According to OFR2, CuAl2-type In2Cu has a density of states within about 0.4 eV of the Fermi level of 0.373 states/eV per atom. At the BEEF-vdW level, Co2MgSi in #225 shows a density of states within about 0.2 eV of the Fermi level of 0.584 states/eV per atom, a mean Fermi velocity of 2.589 10⁵ m/s, a shear modulus (Hill average) of 87.92 GPa, a Young's modulus (Hill average) of 223.8 GPa, an elastic constant C11 of 257.8 GPa and an elastic constant C12 of 117.0 GPa. According to OFR2, InGa4P2As3 in #44 has a hole mass (harmonic mean over directions) of 0.333 m_e. According to hybrid DFT (HSE06), KAgMnCl6 in #149 has a volume of 29.1 Å³/atom.